- indium interstitial near the heterointerface of an amorphous HfO₂ film on amorphous In₃GaZn₂O₈, 5.3 Å into the amorphous HfO2 from interface 1, bonded to 6 O at charge +3, bonded to 1 Hf + 4 O at charge +1: HSE06 hybrid DFT (remark: one site in one model; shallow levels aren't counted; includes a wider rearrangement of the stack; the defect moves or rebonds away from this site; its depth differs with its charge) q for E_VBM ≤ EF ≤ E_CBM in a-In₃GaZn₂O₈ 3 e
- AlAs, H–H defect pair (Hᵢ–Hᵢ), charge state 0: r2SCAN meta-GGA (remark: such values missed their lab check, which had only other elements; one k-point can split like atoms by about 0.3 eV) Al 2p binding-energy shift from the defect-free crystal in the initial-state approximation (average of 4 atoms 2.5 Å from the defect center) 0.06 eV, Al 2p binding-energy shift from the defect-free crystal in the initial-state approximation (average of 4 atoms 4.7 Å from the defect center) 0.01 eV
- Al₂O₃ on InP(001) (In-term.), In atom (bonded to 1 O at 2.07 Å and 2 P at 2.46 to 2.55 Å; 0.0 Å from the defect's centre; 0.9 Å into the InP from the interface) at an In dangling bond (backed by two P and one O) (charge +1; 0.9 Å into the InP from the interface) in a stack: r2SCAN ΔSCF on HSE06 geometries (remark: atoms' shifts narrowly missed their lab check; one small model of the interface; includes a wider rearrangement of the stack) In 3d XPS peak shift towards higher binding energy from the mean peak position inside defect-free InP 0.97 eV
- GaAs, N interstitial, charge +1, Cs symmetry, local vibrational mode: the 2nd highest of 3: RPBE at r2SCAN's lattice (remark: the structure may be metastable in r2SCAN) harmonic vibrational frequency (64-site supercell, single k-point) 610 1/cm
- ZrO₂ (P4₂/nmc), tetragonal structure, [100] uniaxial tensile stress, remaining stresses relaxed to zero: r2SCAN meta-GGA (remark: on a k-mesh that may miss the band edges) calculated band-gap energy at 0% tensile elongation 4.59 eV, calculated band-gap energy at 1% tensile elongation 4.55 eV
- bare amorphous Al2O3, surface Al atom (bonded to 4 O, and to Cl of the adsorbate; 1.0 Å below the adsorbate-free surface's top heavy atom) beside reacted BCl3 (split into BCl2 (on Al and O) and Cl (on Al)), coverage 0.90 per nm²: HSE06 ΔSCF on r2SCAN+rVV10 geometries (remark: its lab check passed, but had no case like this; one small patch, and a learned potential made the glass; its calibration, in a metal, may not carry over; other products may be lower) EB(Al 2p3/2) (adsorbate-free surface E_vac = 0, calibrated to one experimental line) 80.57 eV
- amorphous Ga-Zn oxide (Ga:Zn = 5:1), Ga atom (neighbours O at 1.81, 1.85, 1.85 and 1.94 Å; nearest metal Ga at 2.83 Å; 2.6 Å from the defect) at interstitial H (charge +1; as a hydroxyl; nearest metals Ga at 2.5 Å, Ga at 2.6 Å, Ga at 3.1 Å, Ga at 3.4 Å and Ga at 3.5 Å): r2SCAN meta-GGA (remark: not checked against measurements; a learned potential made the glass; without the cell's charged background, about 0.2 eV higher per unit of positive charge; with the core hole its sign may differ) ΔEB(Ga 1s, initial state) with respect to the pristine-film Ga average 0.41 eV, ΔEB(Ga 1s, initial state) with respect to the same site in the defect-free cell 0.77 eV
- an S vacancy with added N near the interface of amorphous HfO2 on monolayer MoS2, 1.5 Å into the monolayer MoS2 from interface 1: HSE06+D3(BJ) (remark: one site in one model; a nearby site is lower; a lower state of another sort isn't counted; a broken-symmetry spin state; not checked against measurements) binding energy of N relative to a free N atom (positive if bound), charge state -1 before and after binding 6.44 eV
- solid Hf(C9H19O4Si2)2(OSiMe3)2 (C9H19O4Si2 has SMILES C[Si](C)(C)OC(=O)C=C([O-])O[Si](C)(C)C), molecular crystal, SG C2/c, 2 f.u./primitive cell, hypothetical packing modeled on the Zr analog: r2SCAN+rVV10//rev-vdW-DF2 (remark: the same calculation in rev-vdW-DF2 missed its lab check on differences between like compounds) E_sub (no ZPE or thermal corrections) 168.4 kJ mol⁻¹, Δ_subH at 298 K 163.9 kJ mol⁻¹
- protonolysis reaction Hf(CH₃O)I₃(g) + CH₃OH(g) → Hf(CH₃O)₂I₂(g) + HI(g): ωB97X-D3(BJ) reaction entropy change ΔS at 298 K and a pressure of 1 bar -3.2 J/(mol K), zero-point energy correction to the reaction enthalpy -13.1 kJ mol⁻¹
- GaN in the flat-layer P6_3/mmc-type hexagonal structure (planarity imposed), with Li on 4.17% and Ta on 4.17% of cation sites, 0 GPa, Ga₄₄Li₂Ta₂N₄₈ quasirandom supercell, single configuration: r2SCAN meta-GGA (remark: not checked against measurements) E − Ewz 391.0 meV per formula unit
- aqueous-phase reaction of H2O with Si(SiH₃)(OH)₂-SiH₃ (Si cluster model) that breaks the Si-Si bond, pure water, 4 explicit water molecules added, associative alternative to the lowest pathway identified: ωB97M-V/SMD//B3LYP-D4 (remark: this method missed its lab check) largest free energy barrier at 25 °C measured from the reactants or any preceding minimum 89.7 kJ mol⁻¹
- CO₂ on an otherwise clean Ti(0001) surface, molecular adsorption, coverage 0.84 nm⁻²: r2SCAN+rVV10 (remark: this method missed its lab check; the slab's magnetism is unchecked; the slab's magnetism is probably much exaggerated) adsorption energy, negative when adsorption is favourable -3.72 eV
- hydroxylated monoclinic HfO₂(1̄11) with 2.3 terminal OH and 2.3 bridging OH per nm², recoil ejection of H from the surface, one trajectory with 5.892 eV imparted along the outward normal to the topmost atom, H, held to the surface by 1 H-O bond, 1.31 nm² surface cell at 0 K: r2SCAN molecular dynamics upward displacement of the H atom at 1.69 fs 0.53 angstrom, upward displacement of the H atom at 3.93 fs 1.03 angstrom, upward displacement of the H atom at 8.69 fs 1.52 angstrom, upward displacement of the H atom at 16.61 fs 2.02 angstrom, upward displacement of the H atom at 24.5 fs 2.52 angstrom
- β-Ga₂O₃ (C2/m), vacancy–Be defect pair (V_O–Be_Ga), defect charge -1, 3-fold O site (O–Ga 1.84–1.94 Å) and 6-fold Ga site (Ga–O 1.94–2.07 Å): r2SCAN meta-GGA (remark: such values missed their lab check, which had only other elements) Ga 2p binding-energy shift from the defect-free crystal in the initial-state approximation (average of 2 atoms 2.5 Å from the defect center) -0.37 eV, Ga 2p binding energy shift relative to defect-free bulk in the initial-state approximation (single atom 3.5 Å from the defect centre) -0.47 eV, Ga 2p binding energy shift relative to defect-free bulk in the initial-state approximation (single atom 3.6 Å from the defect centre) -0.47 eV, Ga 2p binding energy shift relative to defect-free bulk in the initial-state approximation (single atom 4.0 Å from the defect centre) -0.17 eV
- Si–Ge bond cleavage in Si(SiH₃)₂(OH)-GeH₃ (a cluster model of SiGe) by HF₂⁻ in aqueous solution, explicit solvation by 3 further H2O, 1 mol dm⁻³ etchant, by an associative mechanism: ωB97M-V/SMD//B3LYP-D4 (remark: this method missed its lab check; ωB97M-V's barriers for Ge and SiGe are far above those from measured etch rates) gas-phase electronic energy term in the Gibbs free energy barrier ΔG‡ at 25 °C -105.9 kJ mol⁻¹, continuum solvation contribution to the Gibbs energy of activation at 25 °C 91.7 kJ mol⁻¹, ZPE part of the Gibbs barrier (25 °C) 6.7 kJ mol⁻¹, thermal enthalpy contribution to the Gibbs free energy of activation at 25 °C -1.6 kJ mol⁻¹, entropic component of the activation free energy (−TΔS, 25 °C) 58.3 kJ mol⁻¹
- aqueous cleavage of the Si-O bond of Si(OH)F2-OH by HF2⁻ with NH4⁺, 3 additional explicit water molecules, 1 M preassociated etchant, associative pathway: PBE0-D3(BJ)/SMD//B3LYP-D4 (remark: this method missed its lab check) largest free energy barrier at 25 °C measured from the reactants or any preceding minimum 37.0 kJ mol⁻¹, log10 of the Eyring rate constant per bond (s⁻¹) at 25 °C and 1 M preassociated etchant 6.3
- individual Re atom on a free-standing 1H-MoTe₂ membrane with a single-atom Mo vacancy, at its landing site: r2SCAN+rVV10 (remark: this method missed its lab check) distance of the atom from the monolayer mid-plane 1.44 angstrom
- the third transition state in the aqueous cleavage of the Ta-O bond of TaO(OH)2-OTaO(OH)2 (a cluster model of Ta2O5) by HF, 4 further explicit waters, etchant at 1 mol/L, a path on which the metal first binds the new group; at this point: Ta-O breaks: B3LYP-D4/C-PCM (remark: the vibrations don't confirm a saddle) interatomic distance r(Ta-O) for the bond to the departing group 3.120 angstrom, unsigned wavenumber of the imaginary mode 18 1/cm
- W-site Mn next to a Se-site O in an unsupported 2H-WSe₂ monolayer: HSE06 hybrid DFT most stable charge state for EF at midgap 0.00 e, highest stable charge state 0.00 e, minimum stable charge state -1 e
- amorphous Ga-Zn oxide (Ga:Zn = 1:1), O atom (bonded to 1 Ga and 2 Zn at 1.81 to 1.93 Å), defect-free, quenched sample 3: HSE06 on r2SCAN geometries (remark: such values missed their lab check; a learned potential made the glass; the sign means little, as η is near 1) NQCC C_Q for ¹⁷O 4.96 MHz
- amorphous In-Ga mixed oxide with a molar In-to-Ga ratio of 1:1, In atom (bonded to 5 O; 3.39 Å from the defect) at an O vacancy holding one H (charge +1; as H on metal; the missing O was bonded to 2 In and 2 Ga; nearest metals Ga at 1.6 Å, In at 2.2 Å, In at 2.3 Å, Ga at 2.6 Å and Ga at 3.6 Å): LAK on r2SCAN geometries (remark: such values missed their lab check, which had only other elements; a learned potential made the glass) ¹¹⁵In C_Q 345 MHz
- water attack on cluster-modeled AlN (Al(OH)₂(H₂O)-NHAl(OH)₂(H₂O)) with Al-N bond rupture in aqueous solution, neat H₂O, hydrolytic route, 3 added explicit H₂O: DLPNO-CCSD(T)/CBS//B3LYP-D4 plus ωB97M-V/SMD solvation (remark: this method missed its lab check; the metal has fewer neighbors than in many solids, so may react far more easily than its film; the metal may hold too few waters; ωB97M-V's barriers on metals are below measured ones; forms with a further bridge, which can be much lower, were left out) per-bond log10 TST rate (rate in s⁻¹) in water alone at T = 25 °C 2.3
- amorphous In-Zn mixed oxide with a molar In-to-Zn ratio of 5:1, 102 O atoms, melt-quench model no. 7, without defects: HSE06 on r2SCAN geometries (remark: such values missed their lab check; a learned potential made the glass) mean abs(C_Q) of O-17 over all sites 3.09 MHz, ⟨abs(C_Q)⟩ of ¹⁷O over the 30 sites with 3 metal–O bonds each 4.52 MHz, ⟨abs(C_Q)⟩ of ¹⁷O over the 72 sites with 4 metal–O bonds each 2.49 MHz
- ZnO:Lu (P6_3mc, N_Lu = 5.9×10²⁰ cm⁻³, substitutional on 1.39% of the Zn sublattice), periodic charge-neutral doping, pristine r2SCAN lattice constants, SOC not included: LAK on r2SCAN geometries (remark: the same calculation in HSE06 missed its lab check) calculated doping-induced band gap change between the host-like band edges 0.022 eV
- amorphous In-Zn mixed oxide with a molar In-to-Zn ratio of 2:1, O atom (neighbours Zn at 1.91 Å (which has 5 O), Zn at 1.92 Å (4 O), In at 2.24 Å (4 O); 3.1 Å from the defect) at an O vacancy (charge 0; the missing O was bonded to 3 In; nearest metals In at 1.3 Å, In at 1.7 Å, In at 3.4 Å, Zn at 3.5 Å and In at 3.5 Å): r2SCAN with a full core hole (remark: such values missed their lab check; a learned potential made the glass; the structure isn't a minimum in HSE06; it may ionize in a larger cell; includes a lasting rearrangement of the glass) change in oxygen K-edge X-ray absorption onset energy from that of the same atom without the defect -0.37 eV, centre-of-gravity shift of the O K-edge absorption spectrum with respect to the same atom in the defect-free cell 0.03 eV
- Si, Ge–Au defect pair (Ge_Si–Au_Si), charge 0, spin 3/2, about C3v symmetry, nucleus: Si with 4 Si at 2.34 to 2.36 Å, 3.87 Å from the atom with the most spin, mean of 6 alike: PBEsol on HSE06 geometries (remark: the ground state is unsure; the isotropic part lacks core polarization) A_iso(²⁹Si) -3.79 MHz, axial component b of the ²⁹Si hyperfine tensor (A∥ = a + 2b) -1.22 MHz
- zinc-blende BAs, B-site Au: HSE06 hybrid DFT (remark: spin-orbit coupling matters here, and is left out; less sure for a partly filled d or f shell) ε(+/0) − Ev 0.36 eV, Ec − ε(+/0) 1.46 eV, ε(0/-) − Ev 0.92 eV, Ec − ε(0/-) 0.91 eV
- reaction Co(acac)3* → Co(CH3C(O)CHC(CH2)O)(acac)2* + H* on Si-terminated CoSi2(111) precovered with 16.1 Si per nm², 1.49 nm² cell, acac: acetylacetonate: harmonic transition-state theory on optB88-vdW//rev-vdW-DF2 (remark: the same calculation in rev-vdW-DF2 missed its lab check on clean surfaces' barriers; may be too fast, as any rise to the separated fragments isn't counted) log10(k1/s⁻¹), forward step, T = 200 °C -7.2, log10(k1/s⁻¹), forward step, T = 300 °C -3.6, log10(k1/s⁻¹), forward step, T = 400 °C -1.1, log10 γ at 300 °C, γ = reaction probability per gas-surface collision -8.8
- diffusive transport of copper along the Σ3[11̄0](111) symmetric tilt GB in iridium (fcc): r2SCAN meta-GGA (remark: this method missed its lab check) segregation energy referenced to the solute's lowest-energy site in bulk Ir (negative values favor segregation) -0.22 eV
- H transfer from adsorbed CH₃OH to the surface, leaving adsorbed CH₃O, on Ru(0001) already bearing 1.9 MeCp ligands per square nanometer, supercell area of 1.59 nm²: RPBE//rev-vdW-DF2 (remark: the clean surface's cell may differ in width) difference in gas-referenced transition-state energy between the covered and clean surfaces (covered − clean) 0.03 eV
- α-cristobalite SiO₂(101) with single silanols (one OH per surface Si) at 4.9 per nm², reaction O-WCl4* + H2S → O-WCl3(SH)* + HCl (co-reactant's ligand exchange; following O-H* + WCl5 → O-WCl4* + HCl; the grafted W is bonded to one O and one OH of the surface), 1.63 nm² supercell: transition-state theory on RPBE//r2SCAN+rVV10 (remark: r2SCAN+rVV10 missed its lab check on barriers; the saddle may be that of another motion) base-10 logarithm of the per-site rate (s⁻¹, per free site) of barrier crossing from the gas at 1 Torr and 100 °C -0.4, base-10 logarithm of the per-site rate (s⁻¹, per free site) of barrier crossing from the gas at 1 Torr and 200 °C 0.2, base-10 logarithm of the per-site rate (s⁻¹, per free site) of barrier crossing from the gas at 1 Torr and 300 °C 0.6, base-10 logarithm of the per-site rate (s⁻¹, per free site) of barrier crossing from the gas at 1 Torr and 400 °C 1.0, log₁₀ of the first-order rate constant for reaction from the adsorbed state, in s⁻¹, at 100 °C 4.1, log₁₀ of the first-order rate constant for reaction from the adsorbed state, in s⁻¹, at 200 °C 6.0